Simulation summary

tetragonal TaFePt2(100) slab (I4/mmm), 3.8 Å thick / v2-sregTM / density of states N(E) averaged over approximately EF ± 0.2 eV: 0.922 states/eV per atom / maximum local spin moment: 2.657 Bohr magnetons
cubic SnPtGe(110) slab (F-43m), 8.8 Å thick / optB88-vdW / density of states N(E) averaged over approximately EF ± 0.2 eV: 0.357 states/eV per atom
SrGaBi (Pnma), (100) surface, 12.5 Å film / HISS+SOC / density of states N(E) averaged over approximately EF ± 0.2 eV: 0.278 states/eV per atom
tetragonal Ta5Mo4Ni(110) slab (P4/mmm), 9.0 Å thick / BEEF-vdW / density of states N(E) averaged over approximately EF ± 0.2 eV: 0.844 states/eV per atom
BaPt2GeBi (P21/m), (010) surface, 9.3 Å film / rMS-RPBEl / density of states N(E) averaged over approximately EF ± 0.2 eV: 0.492 states/eV per atom
tetragonal CoPt(001) slab (P4/nmm), 14.4 Å thick / HSE (remark: doubtful: the cells may be in different spin or electronic states, so their differences needn't come from the stated change) / density of states N(E) averaged over approximately EF ± 0.2 eV: 0.366 states/eV per atom / spin polarisation of the electronic states near the Fermi level: -29.98 % / maximum local spin moment: 2.284 Bohr magnetons
Ir3Pt (R-3m), (11-20) surface, 5.5 Å film / LDA / density of states N(E) averaged over approximately EF ± 0.2 eV: 1.621 states/eV per atom
tetragonal Zr2PdZn2(101) slab (P4/mbm), 10.0 Å thick / HSE / density of states N(E) averaged over approximately EF ± 0.2 eV: 0.562 states/eV per atom
tetragonal RuPdGa2(110) slab (P4/mmm), 6.5 Å thick / HSE / density of states N(E) averaged over approximately EF ± 0.2 eV: 0.346 states/eV per atom
tetragonal CrRh2Co (I4/mmm) / r²SCAN / density of states N(E) averaged over approximately EF ± 0.2 eV: 0.963 states/eV per atom / ⟨vF⟩: 3.013 10⁵ m/s / spin polarisation of the electronic states near the Fermi level: -7.26 % / maximum local spin moment: 2.838 Bohr magnetons
hexagonal Y3NiAl3Ge2 (P-62m) / vdW-DF / density of states N(E) averaged over approximately EF ± 0.2 eV: 0.511 states/eV per atom
BaPd2GeAs (I4/mmm), (100) surface, 6.6 Å film / r²SCAN (remark: doubtful) / density of states N(E) averaged over approximately EF ± 0.2 eV: 0.517 states/eV per atom